compound & space group & method & mean atomic volume [Å³ per atom] \\
\hline
Hf2O & Pnnm & N12 & 14.8 \\
LiVTe2 & P63/mmc & r²SCAN & 21.7 \\